At the ωB97M-V/SMD//B3LYP-D4 with no outer waters level, aqueous [Hg(C2H4NO2)(OH)(H2O)] (distorted seesaw, singlet, ligand bound by 1 amine N and 1 carboxyl O; ligand, in any protonation state: glycinate) shows a Wiberg bond order from Hg to the ligand's amine N of 0.36, a Wiberg bond order from Hg to the ligand's carboxyl O of 0.04 and a Wiberg bond order from Hg to hydroxide of 0.46. At the ωB97M-V/SMD//B3LYP-D4 with no outer waters level, the aqueous equilibrium [Sn(NH3)(H2O)4]²⁺ + NH3 ⇌ [Sn(NH3)2(H2O)2]²⁺ + 2 H2O (remark: this method missed its lab check; the method's mean absolute error on like measurements is 9.3 log units) shows a log10 of the binding constant at 25 °C of 6.5 and a standard Gibbs energy of reaction at 25 °C of -36.8 kJ/mol. At the HSE06 (relaxed in HSE06) + transition-state theory with r2SCAN prefactors level, hydrogen interstitial defect in amorphous In-Ga-Sn oxide of metal composition In:Ga:Sn = 4:1:1 (mean across samples) (remark: a learned potential made the glass; the activation energy is too high, to judge by measurements on In-Ga-Zn oxides) shows an activation energy of the defect's diffusivity (charge +1, 100 to 400 °C) of 1.36 eV. According to r2SCAN+rVV10, polar orthorhombic (Pca21) HfO2 with Ca on 6.25% of the cation sites and compensating vacancies on 3.12% of the O sites (clamped to the polar phase's (111) plane at +2% biaxial strain, in its own lowest orientation, one quasi-random Hf30Ca2O62 cell) (remark: not checked against measurements) has a calculated band gap (counting any defect levels) of 4.1 eV. According to RPBE on rescaled PBEsol geometries, a large monolayer island on the (111) surface of CoSi2 (fluorite structure, unreconstructed, Wulff shape at 0 K from the A step (close-packed, with a square microfacet), the B step (close-packed, with a triangular microfacet) and the open step along [11-2]) (remark: the same calculation in r2SCAN+rVV10 missed its lab check) has a ratio of the island's greatest width to its least of 1.07, a share of the island's perimeter (taken by the A step) of 0.0 %, a share of the island's perimeter (taken by the B step) of 67 % and a share of the island's perimeter (taken by the open step along [11-2]) of 33 %. At the DFT-PBEsol level, the I adatom on the (111) surface of cubic Cu (Fm-3m) (surface: vicinal (557) (no reconstruction), step: type A (close-packed, square microfacet), terrace width: 12.4 Å, coverage: 1 I per 7.6 Å of step, site: terrace-center hcp, coordination: 3 terrace Cu) shows a height above the unrelaxed terrace of 2.17 Å and a shortest I-Cu distance of 2.63 Å. At the DFT-r2SCAN level, an O atom (bonded to 4 Zn; 2.01 Å from the defect) at interstitial H (charge +1; as a hydroxyl; nearest metals In at 2.5 Å, Zn at 2.5 Å, Zn at 2.6 Å, Zn at 2.8 Å and Zn at 2.8 Å) in amorphous InZnO_x (In/Zn = 1/5) (remark: not checked against measurements; a learned potential made the glass; includes a lasting rearrangement of the glass; without the cell's charged background, about 0.2 eV higher per unit of positive charge; with the core hole its sign may differ) shows an initial-state O 1s binding-energy shift (relative to its element's mean in the defect-free film) of -0.17 eV and an initial-state O 1s binding-energy shift (relative to the same atom without the defect) of 0.25 eV. According to r2SCAN with semicore states, an In atom (bonded to 6 O at 2.08 to 2.41 Å) in amorphous InGaO_x (In/Ga = 2/1) (no defects, quench #7) (remark: such values missed their lab check, which had only other elements; a learned potential made the glass) has a quadrupole coupling C_Q of ¹¹⁵In of -244 MHz. At the PBEsol on r2SCAN geometries level, Ca diffusion via vacancies in cubic Ni3Si (Pm-3m) (substitutional on the Ni site, paired with V_Ni) (remark: not checked against measurements; activation energies built on it missed their lab check) shows a migration barrier (in all three dimensions) of 2.01 eV and a top of the highest hop in which the guest moves (above the lowest guest-vacancy pair) of 2.01 eV. According to HSE06 ΔSCF on r2SCAN geometries, a Ga atom (neighbours O at 1.80, 1.81, 1.89 and 1.90 Å; nearest metal Ga at 3.02 Å; 3.24 Å from the defect) at interstitial H (charge +1; as a hydroxyl; nearest metals Ga at 2.6 Å, In at 2.7 Å, In at 2.7 Å, Zn at 3.2 Å and Ga at 3.2 Å) in amorphous multicomponent oxide with In, Ga and Zn cations in a mole ratio of 2:3:1 (remark: not checked against measurements; a learned potential made the glass; includes a lasting rearrangement of the glass; without the cell's charged background, about 0.2 eV higher per unit of positive charge) has a core-level Ga 2p binding-energy shift (relative to its element's mean in the defect-free film) of 0.67 eV. At the PBEsol on HSE06 geometries level, Ga on Al's site next to La on Al's site in α-Al2O3 (R-3c) (charge +2, spin 1, about C1 symmetry, nucleus: La with 10 O at 2.14 to 3.01 Å, part of the defect, 4.19 Å from the atom with the most spin) (remark: the isotropic part lacks core polarization) shows an isotropic ¹³⁹La hyperfine coupling a of 9.77 MHz and an axial ¹³⁹La hyperfine coupling b (A∥ = a + 2b) of 21.8 MHz. According to harmonic transition-state theory on RPBE//rev-vdW-DF2, the reaction SiHCl3* → SiHCl2* + Cl* on Si-terminated MnP-type RhSi(011) (axes b < a < c) precovered with 20.2 Rh per nm² (1.58 nm² cell) (remark: an adsorbed state may be short-lived; it may split as it lands; the saddle is mainly another motion than the bond's breaking; the reactant is unbound in this method, so this means little) has a log10 of the forward rate constant in s⁻¹ (200 °C) of 9.0, a log10 of the forward rate constant in s⁻¹ (300 °C) of 9.6 and a log10 of the forward rate constant in s⁻¹ (400 °C) of 10.0.